Simulation summary

BaCo(PO4)2 in No. 148 | r2SCAN+U shifted to the HSE06 gap | refractive index perpendicular to the c axis at 589 nm: 2.39 | real part of the refractive index for E ∥ c at 589 nm: 2.35